Computed values

Calculations on hexagonal NbMnGe [P-62m] with r2SCAN (remark: doubtful: it includes the strain energy of another functional's geometry) yield a heat of formation of -0.31 eV/atom.
Calculations on ZnGeO3 [C2/m] with LDA yield a heat of formation of -1.85 eV/atom.
Calculations on triclinic AlIn3Ga2As6 [P1] with PBEsol yield a heat of formation of -0.26 eV/atom.
With PBE, we obtain for orthorhombic TiFeB2 [Pmn21] (remark: not the ground state) a heat of formation of -0.62 eV/atom.
With revPBE, we obtain for tetragonal zirconium oxysulfide (remark: doubtful: it includes the strain energy of another functional's geometry) a heat of formation of -2.43 eV/atom.
Calculations on monoclinic Ga2AlP2As [Cm] with LDA (remark: doubtful: it includes the strain energy of another functional's geometry) yield a heat of formation of -0.45 eV/atom.
With optB86b-vdW, we obtain for trigonal LaTiTaO6 [P312] (remark: doubtful: it includes the strain energy of another functional's geometry) a heat of formation of -3.41 eV/atom.
Calculations on PbSnSe2 [R-3m] with PBE yield a heat of formation of -0.50 eV/atom.
With PET-MAD-S 1.6 (machine-learned potential), we obtain for cubic LiPd2Cu [Fm-3m] a heat of formation of -0.30 eV/atom.
Calculations on monoclinic PtPdTe4 [P21/c] with PBEsol (remark: doubtful) yield a heat of formation of -0.27 eV/atom.
Calculations on monoclinic silver diphosphide [P21/c] with PBE+D3 yield a heat of formation of -0.03 eV/atom. Measurements on AgP2 (P21/c) find a formation enthalpy of -10.7 kcal/mol (298 K).
Calculations on tetragonal Ta4Zn5 [I4/mmm] with PET-MAD-S 1.6 (machine-learned potential) yield a heat of formation of -0.08 eV/atom.